Calculated properties

At the rVV10 level, Pt₄S₅Te₃ [Pm, no. 6] shows a mean atomic volume of 21.9 Å^3/atom.
According to PBEsol, La₂TiZnAs₂O₂ [P-4m2, no. 115] has a mean atomic volume of 18.6 Å^3/atom.
According to PBEsol, Ti₈In₂N₄SeS [Imm2, no. 44] has a mean atomic volume of 13.2 Å^3/atom.
At the r2SCAN level, C16N8H48BrCl3 [P1] shows a mean atomic volume of 8.7 Å^3/atom.